rhombohedral La2SbBi(11-20) surface in R-3m, #166, film thickness 9.2 Å | PET-OMat-S (machine-learned potential) | specific surface energy: 0.83 J/m^2
orthorhombic In2AlAs2Sb(100) surface in Imm2, #44, film thickness 8.5 Å | DFT (LDA) | specific surface energy: 0.63 J/m^2
epsilon-indium(III) sulfide(0001) surface, film thickness 8.7 Å | PET-MAD-S 1.6+D3(BJ) (machine-learned potential) | specific surface energy: 0.26 J/m^2
FeCo2 in Cmcm, (001) surface, 6.1 Å film | MACE-MPA-0 (machine-learned potential) | specific surface energy: 2.06 J/m^2
tetragonal MoGeSi(100) surface in I4mm, #107, film thickness 9.8 Å | DFT-PBE | specific surface energy: 2.22 J/m^2
orthorhombic palladium nickel germanide (PdNiGe2) in Pmn21, #31, (100) face, film thickness 3.6 Å | DFT-PBEsol (remark: doubtful: it includes the strain energy of another functional's geometry) | specific surface energy: 1.31 J/m^2
wurtzite MgO in P63mc, (11-20) surface, 9.9 Å film | DFT-r2SCAN (remark: doubtful: it includes the strain energy of another functional's geometry) | specific surface energy: 1.57 J/m^2; vs measured: MgO (phase not stated): surface energy = 1.2 J/m² (single crystal, effective cleavage initiation energy, approximate mean, precracked and tested at 77 K, double-cantilever beam cleavage)
WC-type niobium nitride(11-20) surface, film thickness 5.9 Å | DFT-PBE (remark: doubtful: it includes the strain energy of another functional's geometry) | specific surface energy: 2.99 J/m^2